First-principles data

Within HSE06, Ni₂Pd₅Ag₃ (Pm, #6) (remark: doubtful) is found to have a ΔHf of -0.10 eV atom⁻¹.
Al3InS2Se4 (P1) was studied in r2SCAN, where its ΔHf equals -0.99 eV atom⁻¹.
Within LDA, PdTl2F6 (Fm-3m) is found to have a ΔHf of -1.71 eV atom⁻¹.
AlIn₃P₂Sb₂ (Pmm2, #25) was studied in AM05 (remark: doubtful: it includes the strain energy of another functional's geometry), where its ΔHf equals -0.14 eV atom⁻¹.
MgSO₄ (I4₁/amd, #141) was studied in AM05 (remark: doubtful: it includes the strain energy of another functional's geometry), where its ΔHf equals -1.78 eV atom⁻¹. In experiments on MgSO4 (Cmcm), the formation enthalpy is -1284.9 kJ/mol (298 K).
Within revTPSS, Zn₄MoHf (F4̄3m, #216) is found to have a ΔHf of -0.21 eV atom⁻¹.
Au7Cu (Fm-3m) was studied in rev-vdW-DF2, where its ΔHf equals 0.00 eV atom⁻¹.
FeLu₂KO₆ (R3̄, #148) was studied in r²SCAN+rVV10 (remark: doubtful: it includes the strain energy of another functional's geometry), where its ΔHf equals -2.56 eV atom⁻¹.
Within r²SCAN+rVV10, Al₄In₄NAs₇ (R3m, #160) (remark: doubtful: it includes the strain energy of another functional's geometry) is found to have a ΔHf of -0.41 eV atom⁻¹.
Within PET-OMat-S (machine-learned potential), TaHf₃C₄ (I4/mmm, #139) is found to have a ΔHf of -0.95 eV atom⁻¹.
Within PBEsol, ZnLi₂Br₄ (P4̄2m, #111) is found to have a ΔHf of -1.37 eV atom⁻¹.
SnGaNa (P6₃/mmc, #194) was studied in SevenNet-l3i5 (machine-learned potential) (remark: doubtful: it relaxed to a cell whose proportions differ from the given one's by over 8%), where its ΔHf equals -0.11 eV atom⁻¹.
Na₃As (Pm3̄m, #221) was studied in r²SCAN+SOC, where its ΔHf equals -0.39 eV atom⁻¹. In experiments on Na3As (P63/mmc), the formation enthalpy is -205 kJ/mol (single crystal, 298.15 K).
Within MS1, Ag₃CuTi₂ (P6̄m2, #187) is found to have a ΔHf of 0.00 eV atom⁻¹.
Within r2SCAN, AlZn₂Ba (R3̄m, #166) is found to have a ΔHf of -0.23 eV atom⁻¹.
Within LDA, CuNiAuHf (Pmmm, #47) is found to have a ΔHf of -0.20 eV atom⁻¹.